Compound & Space group & Theory & Elastic modulus c11 [GPa] & Elastic modulus c12 [GPa] & Elastic modulus c44 [GPa] \\
\hline
V6AuGa & Pm-3, #200 & r²SCAN & 284 & 79.3 & 67.0 \\
Heusler Pd2MnAl & Fm-3m & r²SCAN & 171 & 146 & 83.4 \\